Computed values

At the PET-OMat-S (machine-learned potential) level, NbWMo$_2$O$_8$ [P1] (remark: doubtful: it includes the strain energy of another functional's geometry) shows a ΔH$_{mix}$ relative to WMoO$_4$ (Cm) and NbMoO$_4$ (Cm) of -13.89 meV atom⁻¹.